Computed values

Q: What does r2SCAN+rVV10 give for Rb2CuMoCl6 (P-6m2)?
A: The formation energy is -1.57 eV/atom.

Q: What does r2SCAN+rVV10 give for InGeTe (R-3m, #166)?
A: The magnetic moment is 0.00 μB/atom.

Task: estimate the DFT-r2SCAN result for Hg4F9 (P-42m).
Answer: volume 13.4 Å³/atom

Q: What does r2SCAN+rVV10 give for Hf3As6O19F4 (P1)?
A: The formation energy is -2.20 eV/atom.

Q: What does r2SCAN+U give for Fe<sub>2</sub>OCl<sub>2</sub> (Fddd, #70)?
A: The density is 3.88 g/cm³.

Task: estimate the DFT-r2SCAN result for BiAgCs<sub>2</sub>F<sub>6</sub> (Fm-3m, #225).
Answer: shear modulus 12 GPa and Young's modulus 34 GPa

Task: estimate the r2SCAN+DMFT on the frontier bands at 600 K, paramagnetic result for Tc<sub>2</sub>RbO<sub>3</sub>F<sub>3</sub> (Fdd2, #43) (bands: r2scan, kelvin: 600).
Answer: paramagnet's gap by DMFT on the frontier bands 2.3 eV and paramagnet's lasting local moment along one axis by DMFT on the frontier bands 2.9 μB

Task: estimate the r2SCAN+rVV10 result for Na<sub>3</sub>TaS<sub>4</sub> (sodium tetrathiotantalate) (I-43m, #217).
Answer: volume 22.3 Å³/atom